PBEsol on r2SCAN geometries predicts that Ag migration by the vacancy mechanism in MoP (P-6m2) (on P's site, paired with a vacancy of P) (remark: the same calculation in r2SCAN missed its lab check) has an activation energy of diffusion at a fixed vacancy concentration of 1.74 eV.
DFT-r2SCAN gives Ir diffusing by the vacancy mechanism in cubic C1 Hf1 (Fm-3m, No. 225) (on the Hf sublattice, in a pair with one Hf vacancy) (remark: this method missed its lab check) an activation energy of diffusion at a fixed vacancy concentration of 4.24 eV.
PBEsol on r2SCAN geometries gives Os diffusing by the vacancy mechanism in hexagonal C2 Si1 Ti3 (P63/mmc, No. 194) (on the Si sublattice, in a pair with one Si vacancy) (remark: the same calculation in r2SCAN missed its lab check) an activation energy of diffusion at a fixed vacancy concentration of 0.73 eV.
DFT-r2SCAN gives Ge diffusing by the vacancy mechanism in cubic Hf1 N1 (Fm-3m, No. 225) (on the Hf sublattice, in a pair with one Hf vacancy) (remark: this method missed its lab check) an activation energy of diffusion at a fixed vacancy concentration of 2.98 eV.